Relaxed structures from a DFT study of Be on B's site next to a vacancy of B in BAs (F-43m)

They can include metastable forms and reference structures, such as a clean host or a free molecule. Learned potentials proposed many of the starting structures, and made any amorphous part.

A periodic cell (As128B126Be, charge -1, net moment 3 μB), relaxed in r2SCAN:
255
Lattice="-9.5691 9.5691 9.5691 9.5691 -9.5691 9.5691 9.5691 9.5691 -9.5691" pbc="T T T"
B 9.568 7.182 -7.182
As 8.371 5.988 -5.988
As 13.154 5.979 -5.979
B 9.565 4.798 -4.795
B 14.35 4.782 -4.782
B 7.174 7.18 -4.788
B 4.788 9.573 -4.781
As 3.588 3.589 -3.59
As 8.372 3.607 -3.605
As 13.153 3.586 -3.585
As 5.978 5.985 -3.591
As 10.764 5.983 -3.589
As 8.371 8.373 -3.589
As 5.983 10.765 -3.586
As 3.588 13.158 -3.588
B 9.55 2.417 -2.408
B 14.349 2.389 -2.389
B 7.173 4.79 -2.396
B 11.96 4.788 -2.391
B 4.781 7.18 -2.394
B 9.567 7.178 -2.392
B 7.178 9.57 -2.391
B 4.785 11.962 -2.391
As 8.314 1.258 -1.255
As 17.942 1.195 -1.196
As 1.197 3.588 -1.197
As 5.964 3.607 -1.197
As 10.764 3.59 -1.195
As 15.548 3.588 -1.195
As 3.58 5.988 -1.197
As 8.371 5.982 -1.197
As 5.979 8.374 -1.197
As 3.586 10.765 -1.197
As 3.587 15.546 -1.194
B 0 0 -0.001
B 14.35 0 -0.002
B 2.394 2.39 -0.003
B 7.16 2.417 -0.019
B 11.971 2.408 0.011
B 16.744 2.391 -0.001
B -0.001 4.784 -0.001
B 4.774 4.799 -0.003
B 9.568 4.786 -0.001
B 2.387 7.182 -0.001
B 7.176 7.179 -0.001
B -0.002 9.569 0.001
B 4.784 9.57 -0.001
B 2.387 11.958 0
B 4.775 14.344 0.002
B -0.001 14.353 -0.001
As 17.941 -1.194 1.193
As 1.197 1.194 1.193
As 5.988 1.194 1.189
As 10.782 1.234 1.213
As 15.547 1.196 1.195
As 3.59 3.588 1.192
As 8.374 3.59 1.196
As 13.166 3.6 1.194
As 1.195 5.981 1.196
As 5.979 5.983 1.195
As 10.765 5.982 1.197
As -1.197 8.375 1.198
As 3.587 8.373 1.195
As 8.374 8.374 1.195
As 1.193 10.764 1.197
As 5.98 10.765 1.196
As -1.197 13.157 1.197
As 3.581 13.151 1.196
As 1.195 15.55 1.195
B 4.782 -2.395 2.394
B 14.349 -2.389 2.387
B 2.391 0 2.392
B 7.159 -0.017 2.406
B 11.965 0.015 2.397
B 16.744 0.001 2.39
B 0 2.388 2.387
B 4.788 2.388 2.387
B 9.58 2.408 2.402
B 14.354 2.395 2.393
B 2.392 4.782 2.389
B 7.178 4.788 2.392
B 11.963 4.788 2.395
B -0.001 7.177 2.394
B 4.785 7.178 2.39
B 9.57 7.178 2.393
B -2.392 9.57 2.397
B 2.392 9.569 2.391
B 7.18 9.569 2.389
B -0.003 11.96 2.394
B 4.781 11.958 2.393
B 2.389 14.352 2.392
As 13.154 -3.586 3.585
As 1.195 -1.196 3.588
As 5.967 -1.195 3.6
As 10.759 -1.195 3.579
As 15.547 -1.194 3.586
As -1.197 1.195 3.587
As 3.59 1.194 3.586
As 8.373 1.193 3.58
As 13.162 1.196 3.594
As -3.588 3.589 3.589
As 1.196 3.581 3.581
As 5.983 3.586 3.584
As 10.762 3.601 3.598
As -1.194 5.977 3.587
As 3.59 5.978 3.585
As 8.374 5.983 3.59
As -3.586 8.377 3.596
As 1.196 8.37 3.589
As 5.986 8.374 3.583
As -1.198 10.765 3.596
As 3.586 10.764 3.59
As -3.59 13.158 3.589
As 1.192 13.157 3.59
As 5.977 13.152 3.592
B 9.565 -4.794 4.794
B 14.352 -4.784 4.783
B 2.39 -2.391 4.786
B 7.173 -2.396 4.787
B 11.956 -2.389 4.78
B -0.001 0.001 4.784
B 4.775 -0.004 4.793
B 9.567 0 4.781
B -2.392 2.392 4.785
B 2.393 2.389 4.782
B 7.18 2.389 4.781
B 11.961 2.395 4.785
B -4.782 4.786 4.787
B 0.002 4.774 4.775
B 4.787 4.782 4.782
B 9.572 4.794 4.792
B -2.387 7.181 4.79
B 2.393 7.174 4.782
B 7.178 7.178 4.784
B -4.774 9.582 4.795
B -0.006 9.565 4.793
B 4.792 9.565 4.776
B -2.396 11.962 4.791
B 2.386 11.957 4.788
B 7.176 11.958 4.788
As 8.372 -5.987 5.987
As 5.978 -3.59 5.983
As 10.762 -3.588 5.979
As 3.583 -1.195 5.986
As 8.371 -1.196 5.978
As 13.155 -1.194 5.978
As 1.196 1.195 5.98
As 5.981 1.194 5.979
As 10.763 1.196 5.978
As -1.196 3.588 5.98
As 3.592 3.583 5.977
As 8.374 3.588 5.979
As -3.586 5.983 5.983
As 1.199 5.961 5.964
As 5.983 5.979 5.979
As 10.766 5.986 5.985
As -5.973 8.377 5.983
As -1.187 8.358 5.984
As 3.6 8.374 5.967
As 8.373 8.374 5.982
As -3.563 10.754 6.007
As 1.188 10.763 5.989
As 5.978 10.763 5.981
B 9.569 -7.18 7.18
B 7.175 -4.787 7.179
B 11.958 -4.781 7.176
B 4.783 -2.391 7.179
B 9.566 -2.391 7.176
B 2.389 -0.001 7.18
B 7.177 -0.001 7.176
B 11.959 0.001 7.175
B 0.001 2.392 7.176
B 4.788 2.388 7.176
B 9.568 2.391 7.175
B -2.389 4.786 7.18
B 2.398 4.776 7.174
B 7.179 4.782 7.176
B 11.959 4.783 7.177
B -4.779 7.181 7.183
B 0.017 7.155 7.158
B 4.787 7.173 7.173
B 9.57 7.18 7.18
B -7.173 9.57 7.177
B 2.405 9.552 7.159
B 7.176 9.568 7.177
B -4.779 11.962 7.173
As 1.231 8.331 8.329
As 3.589 -3.586 8.375
As 8.372 -3.588 8.373
As 1.194 -1.195 8.375
As 5.981 -1.196 8.374
As 10.761 -1.194 8.372
As -1.196 1.197 8.374
As 3.589 1.195 8.373
As 8.373 1.194 8.373
As -3.589 3.588 8.373
As 1.197 3.587 8.373
As 5.986 3.582 8.373
As 10.763 3.587 8.373
As -1.194 5.983 8.375
As 3.601 5.965 8.373
As 8.373 5.981 8.372
As -8.371 8.375 8.373
As -3.585 8.359 8.382
As 5.978 8.372 8.372
As -5.974 10.765 8.371
As 3.58 10.762 8.373
Be -0.032 9.554 9.537
B 4.791 -4.776 9.572
B 2.392 -2.391 9.571
B 7.179 -2.389 9.571
B 0 0 9.569
B 4.785 0 9.57
B -2.393 2.392 9.57
B 2.393 2.391 9.569
B 7.179 2.389 9.569
B -0.001 4.782 9.568
B 4.793 4.774 9.566
B -7.175 7.178 9.568
B -2.411 7.155 9.586
B 2.406 7.159 9.55
B 7.176 7.177 9.567
B -4.777 9.566 9.564
As 8.373 -5.983 10.763
As 5.985 -3.583 10.767
As 3.589 -1.195 10.767
As 1.196 1.196 10.765
As 5.981 1.196 10.768
As -1.197 3.587 10.766
As 3.589 3.588 10.765
As -3.605 5.961 10.768
As 1.192 5.985 10.761
As 5.978 5.981 10.763
As -1.24 8.332 10.8
As -5.98 8.37 10.765
As 3.579 8.374 10.76
B 7.177 -4.786 11.959
B 4.788 -2.388 11.965
B 2.392 0.002 11.961
B 0 2.391 11.962
B 4.785 2.392 11.964
B -2.395 4.776 11.967
B 2.388 4.786 11.958
B 7.175 4.788 11.958
B -0.019 7.16 11.976
As 3.591 -3.585 13.16
As 1.198 -1.195 13.158
As -1.196 1.196 13.158
As 3.591 1.196 13.16
As 1.196 3.588 13.158
As -1.197 5.966 13.17
B 2.396 -2.387 14.358
B 0.001 0 14.355
B 2.394 2.392 14.354
As 1.198 1.196 15.551

A periodic cell (As128B126Be, charge -1, net moment 3 μB), relaxed in HSE06:
255
Lattice="-9.5425 9.5425 9.5425 9.5425 -9.5425 9.5425 9.5425 9.5425 -9.5425" pbc="T T T"
B 9.541 7.162 -7.162
As 8.348 5.972 -5.971
As 13.117 5.962 -5.962
B 9.539 4.785 -4.782
B 14.311 4.769 -4.769
B 7.154 7.161 -4.774
B 4.775 9.546 -4.767
As 3.579 3.578 -3.579
As 8.349 3.597 -3.595
As 13.117 3.577 -3.575
As 5.961 5.968 -3.581
As 10.734 5.966 -3.579
As 8.348 8.35 -3.579
As 5.966 10.736 -3.576
As 3.578 13.121 -3.578
B 4.777 2.386 -2.386
B 9.525 2.411 -2.404
B 14.31 2.382 -2.382
B 7.153 4.777 -2.389
B 11.927 4.775 -2.384
B 4.767 7.161 -2.387
B 9.541 7.159 -2.385
B 7.158 9.544 -2.384
B 4.771 11.928 -2.384
B 2.383 14.313 -2.385
As 3.584 1.193 -1.194
As 17.892 1.191 -1.192
As 8.295 1.255 -1.247
As 1.193 3.578 -1.193
As 5.947 3.597 -1.193
As 10.734 3.58 -1.191
As 15.504 3.578 -1.191
As 3.571 5.972 -1.194
As 8.348 5.965 -1.194
As 5.963 8.35 -1.193
As 3.577 10.735 -1.193
As 3.577 15.503 -1.19
B 0 0 -0.001
B 14.31 0 -0.001
B 2.387 2.384 -0.002
B 7.138 2.411 -0.017
B 11.938 2.402 0.01
B 16.697 2.384 0
B -0.001 4.771 0
B 4.76 4.785 -0.003
B 9.541 4.773 -0.001
B 2.38 7.162 -0.001
B 7.156 7.158 -0.001
B -0.001 9.542 0.001
B 4.77 9.543 -0.001
B 2.381 11.924 0
B -0.001 14.313 0
B 4.761 14.303 0.003
As 17.891 -1.191 1.19
As 1.194 1.191 1.19
As 5.972 1.192 1.187
As 10.752 1.231 1.211
As 15.503 1.193 1.192
As -1.193 3.577 1.191
As 3.58 3.579 1.19
As 8.351 3.58 1.192
As 13.13 3.591 1.19
As 1.192 5.965 1.193
As 5.963 5.966 1.192
As 10.735 5.965 1.193
As -1.193 8.352 1.195
As 3.577 8.35 1.192
As 8.351 8.35 1.192
As 1.19 10.734 1.194
As 5.963 10.735 1.193
As -1.194 13.121 1.194
As 3.571 13.114 1.193
As 1.192 15.507 1.192
B 4.768 -2.389 2.388
B 14.309 -2.382 2.381
B 2.385 0 2.386
B 7.138 -0.016 2.4
B 11.933 0.015 2.391
B 16.697 0.001 2.384
B 0 2.382 2.381
B 4.774 2.382 2.381
B 9.552 2.402 2.396
B 14.314 2.388 2.386
B -2.385 4.77 2.384
B 2.386 4.769 2.383
B 7.158 4.775 2.385
B 11.93 4.775 2.388
B -0.001 7.158 2.388
B 4.772 7.158 2.384
B 9.544 7.158 2.386
B -2.385 9.543 2.39
B 2.385 9.543 2.385
B 7.16 9.542 2.383
B -0.002 11.927 2.388
B 4.768 11.925 2.387
B 2.383 14.312 2.386
As 13.118 -3.577 3.576
As 1.192 -1.192 3.578
As 5.95 -1.192 3.591
As 10.73 -1.191 3.569
As 15.503 -1.191 3.577
As -1.194 1.192 3.577
As 3.579 1.191 3.577
As 8.35 1.19 3.57
As 13.126 1.192 3.584
As -3.578 3.579 3.579
As 1.193 3.572 3.572
As 5.966 3.577 3.575
As 10.732 3.591 3.588
As -1.191 5.961 3.578
As 3.58 5.962 3.575
As 8.351 5.966 3.58
As 1.192 8.347 3.58
As -3.577 8.353 3.585
As 5.969 8.351 3.573
As -1.195 10.736 3.585
As 3.576 10.734 3.58
As -3.58 13.121 3.58
As 1.189 13.121 3.58
As 5.961 13.116 3.582
B 9.539 -4.782 4.781
B 14.312 -4.77 4.77
B 2.383 -2.384 4.773
B 7.153 -2.389 4.774
B 11.923 -2.382 4.767
B -0.001 0.001 4.771
B 4.761 -0.003 4.78
B 9.541 0 4.768
B -2.385 2.386 4.772
B 2.386 2.383 4.769
B 7.16 2.382 4.768
B 11.928 2.388 4.772
B -4.769 4.772 4.774
B 0.002 4.761 4.762
B 4.773 4.769 4.769
B 9.545 4.78 4.779
B -2.384 7.16 4.776
B 2.387 7.154 4.769
B 7.158 7.158 4.771
B -0.005 9.543 4.778
B 4.78 9.539 4.762
B -4.763 9.551 4.78
B -2.387 11.928 4.778
B 2.38 11.925 4.775
B 7.156 11.925 4.775
As 1.195 5.945 5.947
As 8.349 -5.97 5.97
As 5.962 -3.58 5.967
As 10.733 -3.578 5.962
As 3.573 -1.192 5.97
As 8.348 -1.193 5.961
As 13.119 -1.191 5.962
As 1.192 1.192 5.964
As 5.964 1.191 5.962
As 10.734 1.193 5.961
As -1.193 3.578 5.964
As 3.581 3.574 5.961
As 8.35 3.578 5.962
As -3.576 5.965 5.967
As 5.966 5.962 5.962
As 10.736 5.97 5.969
As -1.182 8.334 5.965
As -5.958 8.353 5.966
As 3.59 8.351 5.951
As 8.35 8.35 5.965
As -3.557 10.724 5.986
As 1.186 10.734 5.972
As 5.962 10.734 5.965
B 0.016 7.134 7.141
B 2.4 9.526 7.139
B 9.542 -7.161 7.16
B 7.155 -4.773 7.159
B 11.925 -4.768 7.156
B 4.77 -2.385 7.159
B 9.54 -2.385 7.156
B 2.382 0 7.161
B 7.157 -0.001 7.156
B 11.926 0.001 7.155
B 0.001 2.385 7.157
B 4.774 2.382 7.157
B 9.542 2.384 7.156
B -2.383 4.773 7.16
B 2.391 4.764 7.154
B 7.159 4.769 7.156
B -4.767 7.16 7.16
B 4.773 7.153 7.153
B 9.543 7.16 7.16
B -7.153 9.543 7.158
B 7.156 9.541 7.158
As 8.349 -3.578 8.35
As 10.732 -1.191 8.349
As 8.35 1.191 8.35
As 1.194 3.578 8.35
As 5.97 3.572 8.35
As 3.591 5.949 8.35
As 8.349 5.964 8.35
As 1.229 8.308 8.307
As 5.961 8.349 8.349
As 3.579 -3.576 8.352
As 1.191 -1.192 8.352
As 5.965 -1.192 8.351
As -1.192 1.193 8.351
As 3.579 1.192 8.351
As -3.579 3.578 8.35
As 10.733 3.577 8.35
As -1.191 5.966 8.352
As -3.579 8.334 8.362
As -8.348 8.352 8.35
As 3.57 10.733 8.35
B 4.778 -4.762 9.546
B 2.386 -2.384 9.544
B 7.16 -2.383 9.544
B 0 0.001 9.543
B 4.772 0 9.544
B -2.386 2.385 9.544
B 2.386 2.385 9.543
B 7.16 2.382 9.543
B -0.001 4.769 9.543
B 4.78 4.761 9.54
B 2.401 7.138 9.525
B -7.155 7.158 9.542
B 7.156 7.157 9.541
B -4.765 9.543 9.539
Be -0.029 9.525 9.514
B -2.402 7.134 9.559
As 5.968 -3.573 10.737
As 3.579 -1.192 10.737
As 1.193 1.193 10.736
As 5.965 1.192 10.738
As -1.193 3.578 10.737
As 3.579 3.578 10.736
As -3.596 5.945 10.738
As 1.189 5.969 10.732
As 5.962 5.964 10.734
As -5.963 8.347 10.736
As 3.569 8.351 10.73
As -1.236 8.308 10.772
B 4.774 -2.382 11.931
B 2.385 0.002 11.929
B 0 2.385 11.929
B 4.771 2.385 11.93
B -2.389 4.764 11.934
B 2.382 4.773 11.925
B 7.155 4.774 11.926
B -0.018 7.138 11.944
As 3.58 -3.575 13.124
As 1.194 -1.192 13.122
As -1.193 1.192 13.122
As 3.581 1.193 13.124
As 1.193 3.578 13.122
As -1.193 5.949 13.134
B 2.388 -2.382 14.318
B 0.001 0 14.315
B 2.387 2.385 14.315
As 1.195 1.192 15.508

A periodic cell (As128B126Be, charge -1, net moment 1 μB), relaxed in HSE06:
255
Lattice="-9.5425 9.5425 9.5425 9.5425 -9.5425 9.5425 9.5425 9.5425 -9.5425" pbc="T T T"
B 9.544 7.17 -7.171
As 8.35 5.99 -5.982
As 8.349 10.732 -5.972
B 9.553 4.82 -4.797
B 7.153 7.173 -4.781
B 7.155 11.92 -4.776
B 4.77 14.298 -4.772
As 3.581 3.598 -3.575
As 13.111 3.576 -3.576
As 8.365 3.658 -3.615
As 5.957 5.989 -3.584
As 10.742 5.985 -3.583
As 8.35 8.357 -3.582
As 5.958 10.733 -3.584
B 4.778 2.435 -2.362
B 9.505 2.442 -2.427
B 14.304 2.383 -2.382
B 7.151 4.807 -2.391
B 11.921 4.78 -2.388
B 4.761 7.173 -2.389
B 9.545 7.171 -2.386
B 7.157 9.545 -2.385
B 4.765 11.92 -2.387
As 3.6 1.195 -1.194
As 1.196 3.579 -1.194
As 10.719 3.591 -1.198
As 15.501 3.579 -1.192
As 5.927 3.657 -1.177
As 3.56 5.99 -1.192
As 8.349 5.984 -1.193
As 5.959 8.358 -1.192
As 3.57 10.732 -1.193
As 5.961 13.107 -1.192
As 3.572 15.478 -1.19
B 2.394 2.386 -0.005
B 7.115 2.442 -0.037
B 11.921 2.405 -0.004
B 16.696 2.38 -0.007
B 4.745 4.82 0.012
B 9.538 4.786 -0.004
B 2.37 7.17 0.003
B 7.156 7.171 0.004
B 4.764 9.544 0.004
B 2.373 11.918 0.004
B 7.156 11.92 0.005
B 4.756 14.284 0.006
As 1.2 1.188 1.184
As 5.971 1.191 1.168
As 10.694 1.234 1.153
As 15.498 1.191 1.183
As 3.578 3.585 1.19
As 8.344 3.591 1.178
As 13.119 3.589 1.184
As 1.188 5.964 1.194
As 5.958 5.985 1.201
As 10.737 5.971 1.195
As -1.195 8.35 1.203
As 3.568 8.354 1.199
As 8.355 8.356 1.199
As 1.183 10.731 1.2
As 5.961 10.732 1.198
As -1.195 13.122 1.197
As 3.567 13.104 1.196
As 1.194 15.507 1.189
B 2.395 -0.004 2.373
B 7.135 -0.016 2.386
B 11.894 0.012 2.352
B 16.695 0.002 2.376
B 0.003 2.375 2.374
B 4.776 2.382 2.37
B 9.538 2.405 2.379
B 14.304 2.383 2.375
B 2.383 4.769 2.384
B 7.153 4.78 2.379
B 11.928 4.776 2.387
B -0.006 7.149 2.393
B 4.767 7.166 2.392
B 9.55 7.163 2.392
B -2.382 9.545 2.403
B 2.372 9.538 2.396
B 7.16 9.543 2.389
B -0.006 11.928 2.395
B 4.762 11.919 2.393
B 2.383 14.311 2.384
As 13.113 -3.569 3.571
As 1.198 -1.189 3.569
As 5.951 -1.194 3.582
As 10.715 -1.191 3.556
As 15.497 -1.185 3.567
As 3.584 1.188 3.569
As 8.343 1.19 3.56
As 13.1 1.191 3.559
As 1.195 3.562 3.568
As 5.965 3.576 3.569
As 10.726 3.589 3.578
As 15.502 3.568 3.571
As -1.19 5.936 3.573
As 3.576 5.962 3.578
As 8.352 5.968 3.578
As -3.548 8.343 3.613
As 1.175 8.342 3.595
As 5.966 8.354 3.58
As -1.195 10.738 3.6
As 3.568 10.731 3.585
As -3.576 13.141 3.582
As 1.189 13.128 3.579
As 5.959 13.107 3.587
As 3.577 15.505 3.576
B 14.311 -4.754 4.769
B 2.392 -2.376 4.767
B 7.151 -2.391 4.768
B 11.915 -2.376 4.759
B 0.003 0.002 4.765
B 4.767 -0.004 4.774
B 9.533 0 4.76
B 14.302 0.005 4.76
B 2.392 2.376 4.763
B 7.159 2.383 4.762
B 11.917 2.383 4.762
B 0.005 4.741 4.757
B 4.773 4.766 4.766
B 9.546 4.781 4.775
B -2.365 7.117 4.774
B 2.379 7.146 4.773
B 7.157 7.157 4.771
B -0.032 9.524 4.803
B 4.773 9.539 4.768
B 2.37 11.924 4.777
B 7.155 11.92 4.78
B -2.363 11.977 4.779
B 4.765 14.309 4.773
B -4.667 9.538 4.877
As 1.196 5.921 5.947
As 8.35 -5.97 5.97
As 5.96 -3.581 5.965
As 10.729 -3.573 5.96
As 3.579 -1.188 5.967
As 8.344 -1.194 5.958
As 13.109 -1.185 5.955
As 1.197 1.189 5.962
As 5.967 1.189 5.959
As 10.725 1.191 5.956
As -1.193 3.564 5.962
As 3.586 3.565 5.959
As 8.349 3.579 5.96
As 13.113 3.568 5.96
As -3.579 5.939 5.964
As 5.964 5.961 5.961
As 10.742 5.967 5.971
As -5.93 8.343 5.995
As -1.226 8.291 6.006
As 3.581 8.348 5.951
As 8.352 8.348 5.966
As 1.167 10.733 5.972
As 5.958 10.732 5.968
As -3.438 10.838 6.106
B 0.014 7.095 7.123
B 2.385 9.526 7.136
B 9.546 -7.16 7.159
B 7.154 -4.773 7.159
B 11.923 -4.757 7.159
B 4.77 -2.385 7.158
B 9.536 -2.383 7.155
B 2.388 0.001 7.161
B 7.155 -0.004 7.155
B 11.918 0.002 7.154
B 0.004 2.377 7.157
B 4.779 2.378 7.156
B 9.534 2.38 7.155
B 2.395 4.749 7.151
B -2.384 4.752 7.159
B 7.158 4.769 7.155
B 11.919 4.755 7.159
B -4.769 7.117 7.178
B 4.768 7.151 7.152
B 9.547 7.159 7.159
B -7.14 9.545 7.161
B 7.155 9.539 7.156
As -1.408 10.855 8.135
As 10.723 -1.187 8.35
As 10.726 3.568 8.35
As 3.583 5.946 8.347
As 8.35 5.964 8.348
As -8.341 8.35 8.349
As -3.538 8.291 8.318
As 1.203 8.299 8.286
As 5.957 8.348 8.345
As 3.559 10.732 8.344
As 8.35 10.732 8.345
As 3.578 -3.575 8.353
As 8.347 -3.579 8.351
As 1.198 -1.187 8.356
As 5.965 -1.194 8.353
As -1.187 1.19 8.357
As 3.585 1.19 8.354
As 8.344 1.189 8.351
As 1.199 3.566 8.353
As 5.969 3.572 8.35
As -1.19 5.941 8.354
Be -0.131 9.518 9.413
B 4.774 -4.761 9.547
B 9.541 -4.773 9.541
B 7.158 -2.384 9.548
B 9.534 0 9.547
B 2.395 2.38 9.55
B 7.158 2.383 9.546
B 0.001 4.753 9.544
B 4.778 4.761 9.541
B 9.54 4.769 9.542
B -7.15 7.149 9.537
B 2.385 7.139 9.515
B 7.155 7.159 9.537
B -4.74 9.524 9.512
B 4.759 9.542 9.534
B 2.391 -2.38 9.55
B 0.013 0.001 9.557
B 4.777 0 9.55
B -2.42 7.095 9.558
As 8.349 -5.974 10.726
As 5.97 -3.575 10.743
As 5.969 1.191 10.747
As -1.191 3.566 10.742
As 3.583 3.576 10.743
As -3.596 5.921 10.74
As 1.184 5.964 10.727
As 5.959 5.969 10.73
As -5.948 8.342 10.718
As -1.258 8.299 10.747
As 3.555 8.351 10.716
As 8.349 8.356 10.724
As 3.591 -1.192 10.751
As 1.216 1.192 10.759
B 7.158 -4.788 11.92
B 4.782 -2.379 11.948
B 0.006 2.38 11.938
B 4.785 2.389 11.944
B -2.392 4.748 11.939
B 2.382 4.773 11.925
B 7.158 4.785 11.924
B -4.771 7.146 11.923
B -0.028 7.139 11.928
B 4.759 7.166 11.916
B 2.422 -0.001 11.965
As 3.584 -3.579 13.128
As 1.207 -1.192 13.135
As -1.189 1.19 13.128
As 1.2 3.576 13.126
As -1.197 5.946 13.127
As 3.639 1.198 13.183
B 2.405 -2.379 14.326
B 0.007 0 14.32
B 2.401 2.389 14.328
B -0.003 4.761 14.321
As 1.203 1.191 15.513
B 0.004 0 19.077
